DFT results

revTPSS run on LaBrClI in Pm, 3 + 3 superlattice finished: hole effective mass (harmonic mean over directions) = 1.248 m_e
r2SCAN run on tin diselenide in I4̄2d, #122 finished: hole effective mass (harmonic mean over directions) = 0.501 m_e
r2SCAN+rVV10 run on tin monosulfide in P2₁/m, #11 finished: hole effective mass (harmonic mean over directions) = 0.161 m_e; vs experiment: SnS (orthorhombic, Pnma): hole mass = 0.95 m_e (density-of-states)
r2SCAN run on Ca₂Mg₂TaNbN₆ in C2, #5, SL with (m, n) = (1, 1) finished: hole effective mass (harmonic mean over directions) = 0.602 m_e